DFT results

| crystal | space group | method | result |
|---|---|---|---|
| Ti₂WCu | Fm3̄m | DFT-r2SCAN | real permittivity ε′ at 633 nm -7.1; optical dielectric constant (imaginary part, 633 nm) 32 |
| CaMgAu | P6̄2m | DFT-r2SCAN | volume 24 Å³/atom |
| Ba2Bi2Si4O13 | C2/c | DFT-r2SCAN | Si 3p orbital occupancy per atom 0.9; silicon 3p band centre (filled states only, valence band top at zero) -4.52 eV; O 2p orbital occupancy per atom 5.2; oxygen 2p band centre (filled states only, valence band top at zero) -2.78 eV |
| Ca₄Cu₃Al | Pmm2 | DFT-r2SCAN | color coordinate L* 85; CIE 1976 a* coordinate -3; b* coordinate in CIELAB colour space 8; CIELAB chroma 8 |